At the r²SCAN on HSE06 geometries level, the Al–Mg complex (Al_Ti–Mg_Ti) in rutile TiO₂ (charge 0, spin 1/2, about C1 symmetry, nucleus: Ti with 6 O at 1.80 to 2.11 Å, 3.93 Å from the atom with the most spin) (remark: a lower, rearranged state exists; the sign means little, as η is near 1) shows a ⁴⁷Ti quadrupolar coupling constant of -18.5 MHz.
According to HSE, Ru on Ti's site in tetragonal SrTiO3 in I4/mcm (charge +2, spin 1, about C1 symmetry, nucleus: Ti with 6 O at 1.88 to 2.01 Å, 3.93 Å from the atom with the most spin) (remark: not checked against measurements; some of the distortion may be the host's own) has a ⁴⁷Ti quadrupolar coupling constant of 9.38 MHz and a η_EFG of 0.89.